Simulation summary

compound  symmetry  method  D(EF) [per eV per atom]
Sr3CaAg  Cm  r2SCAN  0.91
MgPt6Bi  P4/mmm  r2SCAN  0.52
NiPtCu  #129  r2SCAN  0.55
La4YGa5  #123  r2SCAN  0.45
Ba2SiAs3  Cmce  r2SCAN+rVV10  0.34
LaCu2ZnAl  #119  r2SCAN  0.82
Zr8Al2C3N3  #164  r2SCAN  0.28
ZrW2  #227  r2SCAN  0.39